compound & space group & case & functional & result \\
\hline
AlGa3N4 & P3m1, No. 156 & O substitutional on N (ON) (site 4 of 4), substituted fraction x = 1/16 & DFT (r2SCAN) & lattice parameter a 3.174 angstrom; unit-cell parameter c 10.34 angstrom; average bond length at the dopant site (4 nearest neighbors) 2.005 angstrom; relative change in volume per atom 1.232 % \\
Nb3Mo3C5N & P31m & - & DFT (r2SCAN) & lattice parameter a 5.208 angstrom; unit-cell parameter c 5.686 angstrom \\
Ga4N3P & P3m1, No. 156 & Zn substitutional on Ga (ZnGa) (site 2 of 4), substituted fraction x = 1/16 & DFT (r2SCAN) & lattice parameter a 3.317 angstrom; unit-cell parameter c 11.17 angstrom; average bond length at the dopant site (3 nearest neighbors) 2.048 angstrom; relative change in volume per atom -0.442 % \\
Ge3Si & P-4m2 & Ga substituting for Si, 1 in 8 & DFT (PBE) & lattice parameter a 4.028 angstrom; unit-cell parameter c 5.694 angstrom; average bond length at the dopant site (4 nearest neighbors) 2.473 angstrom; relative change in volume per atom 0.564 % \\